DFT results

OFR2 run on Hf2CrN3 (space group Immm), +1.5% biaxial strain in the (001) plane, other dimensions held finished: N(E) within ~0.2 eV of EF = 0.279 states/eV per atom, DOS spin polarization near EF = -18.36 %, largest local magnetic moment (spin contribution) = 2.729 μ_B
MS-PBEl run on MnAu5 (space group P-62m) finished: N(E) within ~0.2 eV of EF = 0.348 states/eV per atom, DOS spin polarization near EF = -18.41 %, largest local magnetic moment (spin contribution) = 4.250 μ_B
vdW-DF-cx run on Zr-Rh-Au-Al compound Zr3Rh2AuAl3 (space group P-62m) (remark: doubtful: the average over energy may be far from the value at the Fermi level itself, and can even change the other way) finished: N(E) within ~0.2 eV of EF = 0.381 states/eV per atom
DFT (PBEsol) run on Ga5PBi3Sb (space group R3m) finished: N(E) within ~0.2 eV of EF = 0.119 states/eV per atom
HISS run on Fe-Co compound Fe4Co5 (space group I4/mmm), constrained to the Fe4Pd5 lattice (remark: doubtful: it relaxed to a cell whose proportions differ from the given one's by over 8%) finished: N(E) within ~0.2 eV of EF = 0.175 states/eV per atom, DOS spin polarization near EF = 29.49 %, largest local magnetic moment (spin contribution) = 3.430 μ_B
rVV10 run on S4 Se2 V2 Zr1 (space group P-3m1), ε_biax = -2.25% in the (0001) plane, all other strains zero finished: N(E) within ~0.2 eV of EF = 0.395 states/eV per atom, DOS spin polarization near EF = 53.37 %, largest local magnetic moment (spin contribution) = 1.024 μ_B, strain energy per atom = 9.843 meV/atom, direction-averaged in-plane stress σip (positive for tension) = -3.516 GPa
PBEsol+SOC run on CaCoPtO6 (calcium cobalt platinum oxide) (space group P312), constrained to the CaIrPtO6 lattice finished: N(E) within ~0.2 eV of EF = 0.581 states/eV per atom, largest local magnetic moment (spin contribution) = 0.993 μ_B, magnitude of the largest atomic orbital magnetic moment = 0.110 μ_B
DFT (PBEsol) run on Al2Cu (space group I41/amd) finished: N(E) within ~0.2 eV of EF = 0.332 states/eV per atom, relative total energy (I4/mcm phase taken as zero) = 73.34 meV/atom
optPBE-vdW run on YHf2 (space group R-3m) finished: N(E) within ~0.2 eV of EF = 1.248 states/eV per atom, average band velocity magnitude at EF = 2.762 10⁵ m/s
DFT (PBEsol) run on Ca-Rh-Sn compound CaRhSn3 (space group I4mm) finished: N(E) within ~0.2 eV of EF = 0.383 states/eV per atom, GH = 15.37 GPa, Young's modulus E in the Hill approximation = 43.10 GPa, elastic stiffness c11 = 101.0 GPa, elastic stiffness c12 = 47.34 GPa, elastic stiffness c13 = 65.56 GPa
r2SCAN+SOC run on Ba-Ca-Zn compound BaCa2Zn (space group P4/mmm) finished: N(E) within ~0.2 eV of EF = 1.005 states/eV per atom, average band velocity magnitude at EF = 3.033 10⁵ m/s
GAM run on Cu6InSn (space group Fm-3m), on the lattice of Ag6InSn finished: N(E) within ~0.2 eV of EF = 0.381 states/eV per atom
WC run on Sr-La-Ag-In compound SrLaAgIn (space group F-43m) finished: N(E) within ~0.2 eV of EF = 0.731 states/eV per atom, average band velocity magnitude at EF = 4.148 10⁵ m/s
HSE06 hybrid DFT run on Sr3ZnN (strontium zinc nitride) (space group Pm-3m) finished: N(E) within ~0.2 eV of EF = 0.579 states/eV per atom
DFT (PBEsol) run on Nb1 S2 Te2 W1 (space group P-6m2), constrained to the TiWS2Te2 lattice finished: N(E) within ~0.2 eV of EF = 0.793 states/eV per atom
DFT (PBEsol) run on Ir-Cu-Al compound Ir5CuAl4 (space group P4/mmm) finished: N(E) within ~0.2 eV of EF = 0.281 states/eV per atom, GH = 129.3 GPa, Young's modulus E in the Hill approximation = 330.7 GPa, elastic stiffness c11 = 402.1 GPa, elastic stiffness c12 = 171.1 GPa, elastic stiffness c13 = 177.8 GPa
mBEEF run on IrAgZn4Si2 (iridium silver zinc silicide) (space group P-6m2), constrained to the IrRhZn4Si2 lattice finished: N(E) within ~0.2 eV of EF = 0.230 states/eV per atom
MGGAC run on Au1 Ga1 S1 Se1 (space group R3m) finished: N(E) within ~0.2 eV of EF = 0.430 states/eV per atom
r2SCAN meta-GGA run on Nb-Zn compound NbZn2 (space group I4/mmm) finished: N(E) within ~0.2 eV of EF = 0.284 states/eV per atom, average band velocity magnitude at EF = 7.097 10⁵ m/s
r2SCAN meta-GGA run on Co-Al-Sn compound Co4Al3Sn (space group P4/mmm) finished: N(E) within ~0.2 eV of EF = 0.452 states/eV per atom, GH = 97.74 GPa, Young's modulus E in the Hill approximation = 249.9 GPa, elastic stiffness c11 = 336.9 GPa, elastic stiffness c12 = 97.84 GPa, elastic stiffness c13 = 134.9 GPa
MS0 run on Cu (space group Fm-3m), +2% uniaxial strain along [001] finished: N(E) within ~0.2 eV of EF = 0.291 states/eV per atom, average band velocity magnitude at EF = 11.09 10⁵ m/s, direction-averaged Drude plasma frequency = 9.223 eV, free-carrier plasma energy in the ab plane = 9.213 eV, bare c-axis plasma frequency ωp,c = 9.241 eV, bulk resistivity × MFP, directional mean = 6.461 10⁻¹⁶ Ω m² [lab value: unstrained Cu (Fm-3m): plasma energy = 8.4 eV (300 K, infrared Drude fit), plasma energy = 9.3 eV (bulk, Drude parameter), plasma energy = 9.3 eV (optical constants)]
HSE06 hybrid DFT run on Au5InP (gold indium phosphide) (space group P4/mmm) finished: N(E) within ~0.2 eV of EF = 0.256 states/eV per atom
DFT-LDA run on Cu2Sb-type MnAlGe, under an applied pressure of 20 GPa finished: N(E) within ~0.2 eV of EF = 0.598 states/eV per atom, DOS spin polarization near EF = -41.21 %, largest local magnetic moment (spin contribution) = 1.750 μ_B [lab value: MnAlGe (Cu2Sb type, P4/nmm) at ambient pressure: ordered moment = 1.7 μB (for Mn, M(I) site)]
rSCAN run on Pd-Al compound PdAl (space group Pm-3m), constrained to the PdCu lattice finished: N(E) within ~0.2 eV of EF = 0.287 states/eV per atom, average band velocity magnitude at EF = 11.19 10⁵ m/s